First-principles data

According to hybrid DFT (HSE06), Cs₂NaAlF₆ [Fm3̄m, #225] has a computed E_gap of 9.04 eV.
According to DD-RSH-CAM with spin-orbit coupling, chalcopyrite InGaP₂ [I4̄2d, #122] has a computed E_gap of 2.00 eV. Experiment gives Ga0.5In0.5P (alloy, F-43m) a band gap of 1.9 eV (298 K, direct, random alloy (disordered Ga/In)).